First-principles data

DFT (r2SCAN) predicts that CsNa2AuO2 in Pnnm has a ⟨q_Bader⟩(Cs) of 0.77 e, a ⟨q_Bader⟩(Na) of 0.86 e, a ⟨q_Bader⟩(Au) of 0.07 e and a ⟨q_Bader⟩(O) of -1.28 e.